Calculated properties

Compound	Space group	System	Theory	Remark	Result
tetragonal Sc3CuAl2	P4/mmm, No. 123	(1 0 1) face, thickness t = 15.3 Å	vdW-DF3-opt2	doubtful: it includes the strain energy of another functional's geometry	γ_surf 1.7 J m-2
NaHS	R3m	(11-20) surface, 19.9 Å film	r²SCAN	-	γ_surf 0.3 J m-2
K2CuBr3	Pnma	I substituting for Br (site 1 of 3), 1 in 24	r²SCAN	-	energy of substitution 0.6 eV
Mg3PdAl3Ge2	P-62m	As substituting for Ge, 25% As	r²SCAN	-	lattice parameter a 6.715 angstrom; length of lattice vector c 4.040 angstrom; avg. dopant–NN distance (9 neighbors) 2.815 angstrom; lattice volume change on a per-atom basis 0.061 %
orthorhombic lithium oxide (Li2O)	Pnma, No. 62	substitutional iridium on the lithium site (IrLi) (4-fold site), 1-in-32 replacement	HSE06	doubtful: the result may have an error that comes from the set-up or the analysis	avg. dopant–NN distance (4 neighbors) 2.130 angstrom
Sn4TeS7	-	neutral sulfur vacancy defect (VS) (site 3 of 3) in a sheet, vs. pure elements, 36 atoms/cell	r2SCAN+D3(BJ)	doubtful: it includes the strain energy of another functional's geometry	formation enthalpy 2.8 eV
monoclinic W4MoS7Se3	Cm, No. 8	-	PET-OMat-S+D3(BJ) (machine-learned potential)	without LO-TO splitting	top zone-centre optical mode 434 cm-1
CsTiO6I	C2	-	optPBE-vdW	-	calculated bandgap 2.1 eV